[r²SCAN] Ga₂LaLi₃ (C2/m, monoclinic): volume per atom = 20 Å³ per atom
[r²SCAN] Al₄YN₅ (Pmn2₁, orthorhombic): volume per atom = 11 Å³ per atom
[r2SCAN+rVV10] HfAsTe (Immm): volume per atom = 22 Å³ per atom
[r²SCAN] Au2TaF3 (P1): volume per atom = 16 Å³ per atom
[r2SCAN+rVV10] Ba₄As₂Te (P4̄, tetragonal): volume per atom = 37 Å³ per atom
[r²SCAN] TaZrInN₄ (Pnma, orthorhombic): volume per atom = 13 Å³ per atom
[r2SCAN+rVV10] Sn₂Bi₂O₅ (P2₁/c, monoclinic): volume per atom = 16 Å³ per atom
[r2SCAN+rVV10] BaFe₂O₃(OH)₂·9H₂O (P1̄, triclinic): volume per atom = 9 Å³ per atom